{"formula": "aqueous [Ce(C6H5O7)(H2O)6]", "case": "capped square antiprismatic, doublet, ligand bound by 1 alcohol OH and 2 carboxyl O, protonated at coordinated alcohol O; ligand, in any protonation state: citrate", "xc": "B3LYP-D4/C-PCM with 12 explicit outer waters", "mean bond length from Ce to the ligand's carboxyl O [Å]": 2.486, "mean bond length from Ce to the ligand's alcohol OH [Å]": 2.560, "mean bond length from Ce to water [Å]": 2.647, "number of hydrogen bonds donated to the outer waters": 9, "number of hydrogen bonds accepted from the outer waters": 9}